{"formula": "4H-CSi", "case": "nearest-neighbor F_i–Si_C pair, 4H, q = +3, C site (4 × Si at 1.89 Å)", "xc": "r²SCAN", "remark": "such values missed their lab check; the frozen core may make Si's shifts 10 to 20% too large", "ΔE_B(Si 2p) w.r.t. perfect bulk (initial-state approx., 1 atom, 0.9 Å from defect center) [eV]": 1.72, "ΔE_B(Si 2p) w.r.t. perfect bulk (initial-state approx., 1 atom, 2.3 Å from defect center) [eV]": 2.32, "Si 2p BE(defective) − BE(pristine), initial state only, 2-atom mean for the lower-valued of 2 kinds of site at 2.4 Å from the defect centre [eV]": 0.61, "Si 2p BE shift vs. defect-free bulk in the initial-state approximation (single atom 2.4 Å from the defect centre, higher-valued of 2 environments at this distance) [eV]": 1.95, "Si 2p BE(defective) − BE(pristine), initial state only, 2-atom mean for the lower-valued of 2 kinds of site at 3.4 Å from the defect centre [eV]": 1.02, "Si 2p BE shift vs. defect-free bulk in the initial-state approximation (single atom 3.4 Å from the defect centre, higher-valued of 2 environments at this distance) [eV]": 1.27}